Rh in Fm-3m, solute Ru on the (111) surface, unreconstructed, with the B step (close-packed, with a triangular microfacet), on the vicinal (332) surface with terraces 12.3 Å wide, one Ru per 8.0 Å of step, with Ru as an adatom on the terrace, in an fcc hollow / PBEsol (remark: not checked against measurements; on a coarse k-mesh) / E − E(adatom at its most stable terrace site): 0.15 eV